{"compound": "Y4SiAs2Se", "space_group": "I-4m2, No. 119", "method": "r²SCAN", "Y 4d projected DOS at the Fermi level (states/eV per Y atom)": 0.13, "Si 3p projected DOS at the Fermi level (states/eV per Si atom)": 0.24, "As 4s projected DOS at the Fermi level (states/eV per As atom)": 0.001, "As 4p projected DOS at the Fermi level (states/eV per As atom)": 0.071, "Se 4p projected DOS at the Fermi level (states/eV per Se atom)": 0.020}
{"compound": "KLiBiCl5", "space_group": "C2/c, No. 15", "method": "r2SCAN+rVV10", "K 3p orbital occupancy per atom": 6.0, "centroid of the occupied K 3p PDOS (E_VBM = 0) [eV]": -11.59, "Bi 6s orbital occupancy per atom": 2.0, "centroid of the occupied Bi 6s PDOS (E_VBM = 0) [eV]": -8.82, "Bi 6p orbital occupancy per atom": 1.8, "Cl 3p orbital occupancy per atom": 5.6}
{"compound": "Tl3DyTm2Se6", "space_group": "C2/m, No. 12", "method": "r2SCAN+rVV10", "energy offset between the first and second valence bands [eV]": 0.99}
{"compound": "Cs3RbCd2H8", "space_group": "P-3m1", "method": "r²SCAN", "distance between the nearest cadmium and hydrogen atoms [angstrom]": 1.79, "distance between the nearest rubidium and hydrogen atoms [angstrom]": 2.73, "distance between the nearest cesium and hydrogen atoms [angstrom]": 2.92}
{"compound": "Fr2TlAs", "space_group": "Amm2, No. 38", "method": "HSE", "computed minimum direct band gap [eV]": 0.51, "computed Eg^SOC [eV]": 0.38, "computed spin-orbit-corrected direct band-gap energy [eV]": 0.38}
{"compound": "ZnAu2F12", "space_group": "C2/c, No. 15", "method": "r²SCAN", "principal EFG component Vzz at the Zn site [×10²¹ V/m²]": -1.81, "EFG asymmetry parameter η at the Zn site": 0.12, "absolute value of the nuclear quadrupole coupling constant of zinc [MHz]": 5.35, "highest NQR transition frequency for Zn [MHz]": 1.60}
{"compound": "LaCuSn", "space_group": "P6_3/mmc, No. 194", "method": "r²SCAN", "ε2 at 3 eV excluding the intraband (Drude) term": 12, "ε2 at 5 eV excluding the intraband (Drude) term": 11}
{"compound": "CeRhSiH", "space_group": "P4/nmm", "method": "r²SCAN", "magnetization M [μB per atom]": 0.00}
{"compound": "Cu2GaBS4", "space_group": "I-4, No. 82", "method": "r²SCAN", "EFG asymmetry parameter η at the S site": 0.91, "absolute value of the nuclear quadrupole coupling constant of sulfur [MHz]": 15.8, "highest NQR transition frequency for S [MHz]": 8.91}
{"compound": "V4W4Mo3", "space_group": "I4/mmm, No. 139", "method": "r²SCAN", "mean Bader effective charge QB of V [e]": 0.63, "mean Bader effective charge QB of W [e]": -0.50, "mean Bader effective charge QB of Mo [e]": -0.17}
{"compound": "TaRuRhAl", "space_group": "F-43m", "method": "r²SCAN", "formation energy per atom [eV/atom]": -0.75}
{"compound": "Ti2V4Al3C3", "space_group": "C2/c, No. 15", "method": "r²SCAN", "Ti 3d projected DOS at the Fermi level (states/eV per Ti atom)": 0.51, "V 3d projected DOS at the Fermi level (states/eV per V atom)": 0.84, "Al 3p projected DOS at the Fermi level (states/eV per Al atom)": 0.12, "C 2p projected DOS at the Fermi level (states/eV per C atom)": 0.047}
{"compound": "Sc3Ir2Si4", "space_group": "C2/m, No. 12", "method": "r²SCAN", "reflectance (λ = 450 nm) [%]": 46, "reflectance (λ = 550 nm) [%]": 48, "reflectance (λ = 633 nm) [%]": 48, "reflectance (λ = 650 nm) [%]": 49}
{"compound": "NbVIr2Ge2", "space_group": "Pm, No. 6", "method": "r²SCAN", "valence-band hole effective mass at an angle of 6° to a [m₀]": 0.76, "hole effective mass at 6° from the normal to the ab plane [m₀]": 0.80, "b-axis hole effective mass [m₀]": 0.85}
{"compound": "La2Fe2Si2C", "space_group": "C2/m", "method": "r²SCAN", "stiffness matrix element C46 [GPa]": 6.4}
{"compound": "C8H10N4O2", "space_group": "P2_1/c, No. 14", "method": "r2SCAN+rVV10", "C 2p orbital occupancy per atom": 2.6, "centroid of the occupied C 2p PDOS (E_VBM = 0) [eV]": -5.21, "H 1s orbital occupancy per atom": 0.5, "centroid of the occupied H 1s PDOS (E_VBM = 0) [eV]": -6.97, "O 2p orbital occupancy per atom": 4.5, "centroid of the occupied O 2p PDOS (E_VBM = 0) [eV]": -4.78}
{"compound": "BaYRh4", "space_group": "F-43m", "method": "r²SCAN", "shortest Rh–Rh bond length [angstrom]": 2.70, "distance between the nearest barium and rhodium atoms [angstrom]": 3.18, "distance between the nearest yttrium and rhodium atoms [angstrom]": 3.18}
{"compound": "Sr2BiF2", "space_group": "I4/mmm", "method": "r²SCAN", "stiffness matrix element C11 [GPa]": 70.6, "stiffness matrix element C12 [GPa]": 37.7, "stiffness matrix element C13 [GPa]": 29.6, "stiffness matrix element C33 [GPa]": 82.9, "stiffness matrix element C44 [GPa]": 26.7, "stiffness matrix element C66 [GPa]": 21.4}
{"compound": "CrPSe", "space_group": "P2_13, No. 198", "method": "r²SCAN", "site-projected magnetic moment of Cr [Bohr magnetons]": 2.85, "site-projected magnetic moment of P [Bohr magnetons]": -0.13, "site-projected magnetic moment of Se [Bohr magnetons]": -0.05}
{"compound": "MnCrSbF6", "space_group": "C2/c, No. 15", "method": "r2SCAN+U", "electron effective mass along [10−1] [m₀]": 7.7, "me* along b [m₀]": 14, "electron mass in a direction 28° away from the perpendicular to the b–c plane [m₀]": 27}
{"compound": "KVCl4", "space_group": "I41/amd", "method": "HSE", "computed minimum direct band gap [eV]": 3.43}
{"compound": "Pd6CuAs", "space_group": "I4/mmm, No. 139", "method": "r²SCAN", "stiffness matrix element C11 [GPa]": 235, "stiffness matrix element C12 [GPa]": 117, "stiffness matrix element C13 [GPa]": 165, "stiffness matrix element C33 [GPa]": 198, "stiffness matrix element C44 [GPa]": 77.4, "stiffness matrix element C66 [GPa]": 27.3}
{"compound": "RbCrUO6(OH)·H2O", "space_group": "P2_1/c, No. 14", "method": "r²SCAN", "energy offset between the first and second valence bands [eV]": 0.00}
{"compound": "TiTa2Ir", "space_group": "P4_2/mmc, No. 131", "method": "r²SCAN", "principal EFG component Vzz at the Ti site [×10²¹ V/m²]": 3.56, "EFG asymmetry parameter η at the Ti site": 0.00, "absolute value of the nuclear quadrupole coupling constant of titanium [MHz]": 21.2, "highest NQR transition frequency for Ti [MHz]": 4.55, "principal EFG component Vzz at the Ta site [×10²¹ V/m²]": 19.6, "EFG asymmetry parameter η at the Ta site": 0.25}
{"compound": "SrPtAu", "space_group": "Imma, No. 74", "method": "r²SCAN", "reflectance (λ = 450 nm) [%]": 52, "reflectance (λ = 550 nm) [%]": 59, "reflectance (λ = 633 nm) [%]": 62, "reflectance (λ = 650 nm) [%]": 62}
{"compound": "RbCeZn2Br8", "space_group": "R-3, No. 148", "method": "r2SCAN+U", "volume [Å^3/atom]": 33.9}
{"compound": "CaPdSn", "space_group": "Pnma, No. 62", "method": "HSE", "computed bandgap [eV]": 0.00}
{"compound": "Mo3Rh2Pt2", "space_group": "P-1, No. 2", "method": "r²SCAN", "reflectance (λ = 450 nm) [%]": 66, "reflectance (λ = 550 nm) [%]": 67, "reflectance (λ = 633 nm) [%]": 67, "reflectance (λ = 650 nm) [%]": 68}
{"compound": "Mn3SiO4F2", "space_group": "Pnma, No. 62", "method": "r2SCAN+U", "Pugh's ratio B/G": 2.75, "longitudinal sound velocity [km/s]": 6.54, "transverse elastic wave velocity vt [km/s]": 3.23, "average speed of sound [km/s]": 3.63, "Debye temp. [K]": 471, "κ_min [W/(m K)]": 1.4}
{"compound": "LaP3O9 (lanthanum metaphosphate)", "space_group": "C222_1, No. 20", "method": "r2SCAN shifted to the HSE06 gap", "long-wavelength refractive index": 1.59, "ion-clamped dielectric constant": 2.52, "n at 589 nm": 1.60, "long-wavelength Δn": 0.027, "birefringence at 589 nm": 0.029, "Abbe number": 83, "lab value": "LaP3O9 (amorphous): refractive index 1.6 (at 546.1 nm)"}
{"compound": "Na2Au2ThTe4", "space_group": "C2/m, No. 12", "method": "r2SCAN+rVV10", "absolute value of the nuclear quadrupole coupling constant of thorium [MHz]": 1025, "highest NQR transition frequency for Th [MHz]": 283}
{"compound": "YRhF6", "space_group": "R-3", "method": "r2SCAN + SOC", "energy separation between the VBM and the split-off band [eV]": 0.24, "valence-band spin splitting [meV]": 0.00, "linear spin-splitting coefficient for holes [eV Å]": 0.00, "magnitude of the conduction-band spin splitting [meV]": 0.00, "linear spin-splitting coefficient of the conduction band [eV Å]": 0.00}